Computed values

compound & symmetry & case & functional & strain averaged over the two transverse directions [%] \\
\hline
TaInS$_2$ (tantalum indium sulfide) & P-6m2, No. 187 & +1.2% uniaxial strain along [0001] & DFT (r2SCAN) & -0.010 \\
FeSi$_2$ (iron silicide) & P4/mmm, No. 123 & +2% uniaxial strain along [001] & DFT (r2SCAN) & -0.428 \\
Ruddlesden-Popper Ba$_2$O$_4$Sn & I4/mmm, No. 139 & +1% uniaxial strain along [001] & hybrid DFT (HSE06) & -0.281 \\
intermetallic RuRh$_2$Pt & I-4m2, No. 119 & +1% uniaxial strain along [001] & DFT (r2SCAN) & -0.303 \\
In4Al2P3Sb3 & P3m1 & +1.6% uniaxial strain along [11-20] & DFT (r2SCAN) & -0.447 \\
hexagonal delafossite CuO$_2$Y & - & -0.8% uniaxial strain along [0001] & DFT (r2SCAN) & 0.291 \\
SrMg$_2$As$_2$ (strontium magnesium arsenide) & P-3m1, No. 164 & +4.5% uniaxial strain along [0001] & DFT (PBEsol) & -0.783 \\
ordered AlP$_{0.5}$Sb$_{0.5}$ & P3m1, No. 156 & -3% uniaxial strain along [11-20] & DFT (r2SCAN) & 0.673 \\
MgAg2SnSe4 & P-42m & -1.5% uniaxial strain along [001] & DFT (r2SCAN) & 0.623 \\
intermetallic Rh$_5$Ni & P4/mmm, No. 123 & -1% uniaxial strain along [001] & DFT (r2SCAN) & 0.337 \\
NaBaSF & P4/nmm & +3.6% uniaxial strain along [001] & DFT (r2SCAN) & -1.001 \\
ordered HgSe$_{0.8}$Te$_{0.2}$ & R3m, No. 160 & -2.4% uniaxial strain along [0001] & DFT (r2SCAN) & 0.751 \\
beta-Ge$_2$Mo & - & +1.6% uniaxial strain along [001] & DFT (r2SCAN) & -0.303 \\
CdI2-type VI2 & P-3m1 & +1.5% uniaxial strain along [1-100] & HSE06+D3 & -0.397 \\
CdI2-type S$_2$Si & P-3m1, No. 164 & +1% uniaxial strain along [11-20] & r2SCAN+D3(BJ) & -0.182 \\
Sr2Fe2OS2Cl2 & I4/mmm & -2% uniaxial strain along [001] & DFT (r2SCAN) & 0.345 \\
intermetallic RuAl$_2$ & I4/mmm, No. 139 & -0.75% uniaxial strain along [110] & DFT (r2SCAN) & 0.180 \\
AsClTe & P6$_3$mc, No. 186 & -1.2% uniaxial strain along [1-100] & HSE06+D3 & 0.355 \\
CdSe & R3m & -3% uniaxial strain along [1-100] & hybrid DFT (HSE06) & 1.045 \\
D019 GeMn$_3$ & - & -2.25% uniaxial strain along [0001] & DFT (r2SCAN) & 0.407 \\
intermetallic Ta$_4$Mo & R-3m, No. 166 & +0.75% uniaxial strain along [11-20] & DFT (r2SCAN) & -0.260 \\
intermetallic Mg$_8$Cu$_2$AlZn & P422, No. 89 & -1% uniaxial strain along [001] & DFT (r2SCAN) & 0.254 \\
1T-HfSe$_2$ & - & -1% uniaxial strain along [0001] & r2SCAN+D3(BJ) & 0.058 \\
BaCa$_2$OP$_2$Sr & I4mm, No. 107 & -1% uniaxial strain along [001] & hybrid DFT (HSE06) & 0.180 \\
AlAsGa$_2$Sb$_2$ & I-4m2, No. 119 & -2% uniaxial strain along [110] & DFT (PBEsol) & 0.520 \\
Ge5Si & P3m1 & -0.8% uniaxial strain along [0001] & DFT (r2SCAN) & 0.113 \\
ordered In$_{0.5}$Ga$_{0.5}$BN$_2$ & I-42m, No. 121 & -1.6% uniaxial strain along [001] & DFT (r2SCAN) & 0.525 \\
Li$_5$PS & P4/mmm, No. 123 & -0.8% uniaxial strain along [001] & DFT (r2SCAN) & 0.184 \\
akimotoite (MgO$_3$Si) & - & -0.75% uniaxial strain along [1-100] & DFT (r2SCAN) & 0.180 \\
wurtzite OZn & P6$_3$mc, No. 186 & -0.5% uniaxial strain along [1-100] & DFT (r2SCAN) & 0.184 \\
ordered AlAs$_{0.2}$Sb$_{0.8}$ & R3m, No. 160 & +1% uniaxial strain along [1-100] & hybrid DFT (HSE06) & -0.239 \\
BaCa$_2$P$_2$ (barium calcium phosphide) & P-3m1, No. 164 & +1.5% uniaxial strain along [11-20] & DFT (r2SCAN) & -0.473 \\